Simulation summary

[r2SCAN] PrNiC2 [Amm2]: Bader partial charge averaged over Pr sites = 1.70 e, Bader partial charge averaged over Ni sites = 0.09 e, Bader partial charge averaged over C sites = -0.90 e
[r2SCAN] monoclinic CdNaSbS3 [C2/c, #15]: first-neighbor distance r(Sb–S) = 2.45 Å, first-neighbor distance r(Cd–S) = 2.57 Å, first-neighbor distance r(Na–S) = 2.89 Å
[r²SCAN+rVV10] orthorhombic Ca4SbNTe [Cmcm, #63]: N quadrupolar coupling constant C_Q (absolute value) = 0.739 MHz, highest nuclear quadrupole resonance frequency of nitrogen = 0.563 MHz, principal EFG component V_zz at the Te site = -4.31 ×10²¹ V/m², EFG asymmetry parameter η at the Te site = 0.35
[r²SCAN+rVV10] monoclinic C3H8BrNPd [P2_1/c, #14]: electron DOS effective mass = 2.7 m₀, effective conduction band density of states (300 K) = 1.1e+20 cm⁻³, energy offset of the second conduction band from the first = 0.05 eV, effective mass of a hole (m*_h) = 17 m₀, hole density-of-states effective mass = 15 m₀, VB effective density of states at 300 K = 1.4e+21 cm⁻³
[r2SCAN] HfPtSi [Pnma]: Bader partial charge averaged over Hf sites = 1.69 e, Bader partial charge averaged over Pt sites = -1.54 e, Bader partial charge averaged over Si sites = -0.14 e
[r2SCAN] orthorhombic Rh3Mg2Sb [Cmmm, #65]: interband ε_2 at 3 eV = 11, interband ε_2 at 5 eV = 7.9
[HSE06] rhombohedral Cu3YTe3 [R-3, #148]: calculated smallest direct band-gap energy E_g,dir = 1.79 eV, calculated energy gap including spin-orbit interaction = 1.05 eV, calculated smallest same-k valence-to-conduction gap with SOC = 1.52 eV; vs experiment: Cu3YTe3 (trigonal, P-3): band gap = 0.72 eV (thermal gap from conductivity)
[r²SCAN+rVV10] triclinic C15H12ClN3O [P-1, #2]: volume = 9.6 Å^3/atom
[r2SCAN] rhombohedral In2Ag4Ca [R-3m, #166]: interband ε_2 at 3 eV = 6.3, interband ε_2 at 5 eV = 4.3
[r2SCAN] tetragonal Ga3AuPt4Y2 [P-4m2, #115]: calculated energy gap including spin-orbit interaction = 0.00 eV
[r2SCAN] tetragonal AlInCu2Rh2Ti2 [P-4m2, #115]: bulk resistivity times mean free path along the axis where the product is largest = 12.9 ×10⁻¹⁶ Ω m²
[r²SCAN shifted to the HSE06 gap] monoclinic In8Ba8O19 [Cm, #8]: calculated offset of the absorption onset above the band gap = 0.29 eV, direct absorption onset at α = 10 μm⁻¹ = 3.53 eV, absorption coefficient at 589 nm from direct transitions = 0.00 per μm, η_max of an ideal 0.5 μm thick solar cell (direct transitions only) = 6.3 %
[r²SCAN+rVV10] orthorhombic Bi2RhCa [Cmcm, #63]: Re(ε) at 633 nm = 3.3, imaginary part of the dielectric constant at a wavelength of 633 nm = 16
[r2SCAN] hexagonal NiMn3 [P6_3/mmc, #194]: bulk modulus = 114 GPa
[r²SCAN shifted to the HSE06 gap] ZrB12H12 [C2/c]: direct absorption onset at α = 10 μm⁻¹ = 1.45 eV, η_max of an ideal 0.5 μm thick solar cell (direct transitions only) = 27.8 %
[r²SCAN+rVV10 shifted to the HSE06 gap] triclinic C15H16N2O5S [P-1, #2]: 589 nm refractive index along an indicatrix axis inclined at 46° to a = 1.65, refractive index at 589 nm at 35° to the c axis = 1.77, refractive index at 589 nm for light polarized at 22° to b = 1.87
[r2SCAN] tetragonal Ni4Y2GeAs3 [P-4m2, #115]: plasma frequency ω_p = 3.72 eV, Fermi velocity v_F (rms) = 4.21 ×10⁵ m/s, bulk resistivity × electron mean free path = 16.1 ×10⁻¹⁶ Ω m², smallest principal plasma frequency = 2.84 eV, Drude plasma energy (maximum over directions) = 4.09 eV, ρλ along the most favorable axis = 13.5 ×10⁻¹⁶ Ω m²
[r2SCAN] tetragonal Ga3CuPt4Ba2 [P-4m2, #115]: σ_abs/V for a small spherical nanoparticle in water at λ = 400–700 nm = 23 μm²/μm³, σ_abs/V for a small spherical nanoparticle in water at λ = 700–1350 nm = 6.6 μm²/μm³
[r2SCAN] Ba2BeN2 [I4/mmm]: calculated smallest direct band-gap energy E_g,dir = 1.13 eV
[r2SCAN] orthorhombic Mo6TaTi [Amm2, #38] (remark: metallic, and in good metals electrons carry most of the heat): electron thermal conductivity k_e at 300 K (WF law) = 110 W/mK, K/G = 2.57, P-wave velocity V_P = 5.93 km s⁻¹, shear-wave speed c_s = 3.00 km s⁻¹, mean sound speed = 3.37 km s⁻¹, characteristic Debye temperature Θ = 399 K, amorphous limit of the lattice thermal conductivity = 1.1 W/mK
[r2SCAN] ZrRh2In2 [P-3m1]: intensity reflection coefficient at 450 nm = 49 %, intensity reflection coefficient at 550 nm = 45 %, intensity reflection coefficient at 633 nm = 49 %, intensity reflection coefficient at 650 nm = 50 %
[r2SCAN] hexagonal Cu3Mn2Sb4 [P6_3/mmc, #194]: density of states at the Fermi level with spin-orbit coupling = 0.27 per eV per atom
[r2SCAN] monoclinic InPd2Ba2 [C2/c, #15]: plasma frequency ω_p = 2.00 eV, Fermi velocity v_F (rms) = 3.89 ×10⁵ m/s, bulk resistivity × electron mean free path = 52.7 ×10⁻¹⁶ Ω m², smallest principal plasma frequency = 1.37 eV, Drude plasma energy (maximum over directions) = 2.64 eV, ρλ along the most favorable axis = 32.7 ×10⁻¹⁶ Ω m²
[r2SCAN] tetragonal Sn4Ga3PdSr2 [P-4m2, #115]: Bader partial charge averaged over Sr sites = 1.42 e, Bader partial charge averaged over Pd sites = -0.88 e, Bader partial charge averaged over Ga sites = -0.29 e, Bader partial charge averaged over Sn sites = -0.28 e